Computed values

formula, functional, remark, result
TbHg (100) [Pm-3m]/InGaAs2 (001) [P-4m2] [zincblende (100)] junction, r2SCAN+rVV10, this method failed a lab check: work of separation, work of separation 2.65 J m⁻²
AgLaOS (102) [P4/nmm]/Cu2S (101) [P43212] junction, r2SCAN+rVV10, -, work of separation 1.04 J m⁻²; shortest interatomic distance across the interface 1.96 Å; interface dipole potential -0.385 eV
NaBr (100) [Fm-3m]/LaOBr (001) [P4/nmm] junction, r2SCAN+rVV10, -, work of separation 0.364 J m⁻²; shortest interatomic distance across the interface 2.87 Å; interface dipole potential -0.369 eV
ThOSe (001) [P4/nmm]/Li2PdO2 (001) [Immm] junction, r2SCAN+rVV10, -, work of separation 0.353 J m⁻²; shortest interatomic distance across the interface 2.87 Å; interface dipole potential 0.659 eV